Computed values

Q: What does r²SCAN on HSE06 geometries give for a vacancy of B next to interstitial H in BN in F-43m (charge +1, spin 3/2, about C3v symmetry, nucleus: B with 4 N at 1.55 to 1.56 Å, 3.12 Å from the atom with the most spin, mean of 3 alike) (remark: a state with opposed spins is lower; not HSE06's ground state)?
A: The CQ(¹¹B) is 0.21 MHz and the local spin population from Voronoi analysis is 0.001 electrons.

Q: What does HSE06 (relaxed in HSE06) give for the Cl_O defect in melt-quenched amorphous InGaZnO₄ (quench rate: 270 K/ps) (remark: a learned potential made the glass; not checked against measurements; some of its traps are shallow in r2SCAN, and may ionise in a larger cell)?
A: The spread (1σ) of the +1/-1 defect transition level over sites is 0.19 eV.

Q: What does PBEsol ΔSCF on r²SCAN geometries give for a nearest-neighbor Mg(Si)–S(C) pair in 4H-silicon carbide in P6₃mc (4H polytype, charge 0, on the Si site with 4 C at 1.88 to 1.89 Å and the C site with 4 Si at 1.89 Å, atom: C with 3 Si at 1.81 to 1.83 Å and 1 Mg at 2.03 Å, 2.0 Å from the defect) (remark: such values missed their lab check)?
A: The C 1s binding energy shift with respect to the corresponding site in the pristine bulk is -1.21 eV and the C 1s XPS chemical shift vs. the mean of all carbon sites in the defect-free crystal is -1.24 eV.

Q: What does ωB97M-V/C-PCM//B3LYP-D4 give for H₂PO₄⁻-mediated Si–N bond breaking in the SiH(OH)₂-NHSiH₃ cluster model of silicon nitride in water (3 further explicit waters, etchant at 1 mol/L, associative path) (remark: this method missed its lab check; the change with temperature is unreliable; ωB97M-V's Si-N barriers are far below those from measured etch rates)?
A: The log10 of the Eyring rate constant per bond (s⁻¹) at 80 °C and 1 M etchant is 2.5 and the log10 of the Eyring rate constant per bond (s⁻¹) at 160 °C and 1 M etchant is 2.5.

Task: estimate the RPBE//r²SCAN+rVV10 result for the reaction Ga(acac)* + F* + Sn(acac)2(g) → Ga(acac)2* + SnF(acac)(g) at a top Ga atom (originally bonded to 6 F) on GaF₃(011̄2) surface at a six-coordinate site (2.01 nm² cell) (remark: not checked against measurements; a state may be metastable).
Answer: ligand uptake energy (negative = exothermic) 0.78 eV

Task: estimate the r2SCAN result for a nearest-neighbor Mg(Zr)–N(O) pair in m-zirconia (in its lowest form at each charge) (remark: the supercell may bias an open shell's anisotropy; not checked against measurements).
Answer: formation energy shift per percent of tensile biaxial (001) strain, q = +2, at EF = EV -81 meV/% and strain derivative of the defect formation energy under uniaxial tension along [100], charge state +2, Fermi level at the VBM -15 meV/%

Task: estimate the r²SCAN+rVV10 result for the band of the symmetric C-H stretch of CH3 bonded to C (2 modes per cell) at the reacting site after the step Cu(acac)2 → Cu(acac)* + acac* on bare Ru(0001) surface (1.0 nm² cell) (remark: such values missed their lab check in r2SCAN+rVV10; the product may have lower forms).
Answer: position of the band's lowest-lying mode in the harmonic approximation 2984 cm-1 and position of the band's highest-lying mode in the harmonic approximation 3014 cm-1

Q: What does r2SCAN give for Ir(N) in tetragonal Ta₄N₅ in I4/m (the lowest of the inequivalent sites, rich limits set by the pure elements or spontaneous vacancies, ignoring other compounds) (remark: not checked against measurements)?
A: The Ir impurity formation energy in the Ta-rich limit, referenced to bulk Ir is 1.92 eV and the Ir impurity formation energy in the N-rich limit, referenced to bulk Ir is 3.48 eV.

Q: What does ωB97M-V/SMD//B3LYP-D4 give for aqueous Ge-Si scission with HF₂⁻ as the etching species (GeH₂(SiH₃)-SiH₃ cluster for SiGe) (6 further explicit waters, etchant at 1 mol/L, direct path with no adduct) (remark: this method missed its lab check; ωB97M-V's barriers for Ge and SiGe are far above those from measured etch rates)?
A: The ΔG‡ component at 25 °C from the electronic energy in vacuum is 116.8 kJ mol⁻¹, the continuum solvation contribution to the Gibbs energy of activation at 25 °C is 8.0 kJ mol⁻¹, the contribution of the zero-point energy change to the free energy of activation at 25 °C is -9.1 kJ mol⁻¹, the thermal enthalpy contribution to the Gibbs free energy of activation at 25 °C is 5.8 kJ mol⁻¹ and the entropic barrier −TΔS‡ at 25 °C is 40.1 kJ mol⁻¹.

Task: estimate the r²SCAN+rVV10 result for the reaction Si-O + H2S → Si-SH + H-O of one molecule with one Si-O bond in porous methylated silica glass (SiCOH) containing two CH3 groups per three Si (modeled by Si₂₇C₁₈O₄₅H₅₄) (at one 1.61 Å bond picked as typical, with the attacked Si bonded to 4 O, and the leaving O to 2 Si at an angle of 149° to the bond, before the molecule comes) (remark: the glass is a bond-switching model).
Answer: atoms-in-molecules (AIM) charge on the Si undergoing attack 3.26 e and leaving O Bader charge -1.65 e

Q: What does optB88-vdW//rev-vdW-DF2 give for SiHCl₃(ads) → SiHCl₂(ads) + Cl(ads) on Si-terminated NbSi₂(101̄2) at an Cl precoverage of 9.1 nm⁻² (1.53 nm² cell) (remark: the same calculation in rev-vdW-DF2 missed its lab check on clean surfaces' barriers; the layer has a lower arrangement that the search missed; the surface itself rearranges; counts from the reactant's rearranged layer; the top may be too high, as its layer is in a higher form than the reactant's; the search may have missed a lower arrangement of the layer; may include a further rebuilding of the surface; the clean surface's value is doubtful; it binds differently on the clean surface)?
A: The transition-state energy relative to that on the clean surface, both referenced to the gas phase is 2.09 eV.

Q: What does r²SCAN ΔSCF give for a nearest-neighbor Cl(S)–Hᵢ pair in sphalerite (zinc sulfide) (charge 0, atom: Zn with 1 H at 1.70 Å, 3 S at 2.33 to 2.48 Å and 1 Cl at 2.79 Å, 1.7 Å from the defect) (remark: such values missed their lab check, which had only other elements)?
A: The ΔBE(Zn 2p) vs. defect-free bulk is -0.14 eV, the initial-state component of the zinc 2p XPS chemical shift, referenced to the defect-free host is -0.20 eV and the final-state relaxation contribution to the Zn 2p BE shift from the perfect-lattice value is 0.06 eV.